DFT results

[r2SCAN] low-density amorphous InGaZnO4 (5.53 g/cm³), In atom (bonded to 5 O; to 6 O without the defect; 3.11 Å from the defect) at interstitial H (charge +1; as a hydroxyl; nearest metals In at 2.6 Å, In at 2.7 Å, Zn at 2.8 Å, Zn at 3.0 Å and In at 3.1 Å) (remark: not checked against measurements; a learned potential made the glass; without the cell's charged background, about 0.2 eV higher per unit of positive charge; with the core hole its sign may differ): initial-state ΔBE(In 1s) vs. the In mean in the defect-free film = 0.16 eV, initial-state In 1s core-level binding energy shift relative to the same atom in the defect-free structure = 0.25 eV